r2SCAN predicts that Fe3Pt in Pmmm has a mean imaginary dielectric constant ε₂ due to interband transitions at wavelengths of 800 to 2500 nm of 31.

r2SCAN gives Pd₄Y₃P₄ in Immm, No. 71 a mean imaginary dielectric constant ε₂ due to interband transitions at wavelengths of 800 to 2500 nm of 19.

r2SCAN gives Hf3Cu2 in I4/mmm a mean imaginary dielectric constant ε₂ due to interband transitions at wavelengths of 800 to 2500 nm of 39.

r2SCAN gives BaAl3Ge2 in C2/m a mean imaginary dielectric constant ε₂ due to interband transitions at wavelengths of 800 to 2500 nm of 21.

r2SCAN predicts that Y2RuZn2 in Immm has a mean imaginary dielectric constant ε₂ due to interband transitions at wavelengths of 800 to 2500 nm of 35.

r2SCAN predicts that AgPtMg₂ in P4/mmm, No. 123 has a mean imaginary dielectric constant ε₂ due to interband transitions at wavelengths of 800 to 2500 nm of 25.

r2SCAN gives Ba2Rh3 in Cmce a mean imaginary dielectric constant ε₂ due to interband transitions at wavelengths of 800 to 2500 nm of 34.

r2SCAN gives Sn₂Al₃AuCa₃ in P6̄2m, No. 189 a mean imaginary dielectric constant ε₂ due to interband transitions at wavelengths of 800 to 2500 nm of 26.

r2SCAN gives Cu₃GeSe₃S in Cm, No. 8 a mean imaginary dielectric constant ε₂ due to interband transitions at wavelengths of 800 to 2500 nm of 5.8.

r2SCAN predicts that RuScLaSi₂ in I4̄m2, No. 119 has a mean imaginary dielectric constant ε₂ due to interband transitions at wavelengths of 800 to 2500 nm of 22.

r2SCAN gives GaZr₂Si in P2₁/m, No. 11 a mean imaginary dielectric constant ε₂ due to interband transitions at wavelengths of 800 to 2500 nm of 22.

r2SCAN gives RhFe₄Zr₅ in P4/mmm, No. 123 a mean imaginary dielectric constant ε₂ due to interband transitions at wavelengths of 800 to 2500 nm of 32.

r2SCAN gives Sc6Mg2O in Fm-3m a mean imaginary dielectric constant ε₂ due to interband transitions at wavelengths of 800 to 2500 nm of 37.

r2SCAN gives RuTaSi in Pnma, No. 62 a mean imaginary dielectric constant ε₂ due to interband transitions at wavelengths of 800 to 2500 nm of 27.

r2SCAN predicts that Ba2NiZn3Ge4 in P-4m2 has a mean imaginary dielectric constant ε₂ due to interband transitions at wavelengths of 800 to 2500 nm of 34.

r2SCAN gives HfTiZn2In in Amm2 a mean imaginary dielectric constant ε₂ due to interband transitions at wavelengths of 800 to 2500 nm of 31.